First-principles data

La4Al2O9 [P21/c]; r2SCAN meta-GGA; distance to the next valence band: 0.00 eV
Rb5SbS4Br2 [Amm2]; r2SCAN+rVV10; distance to the next valence band: 0.04 eV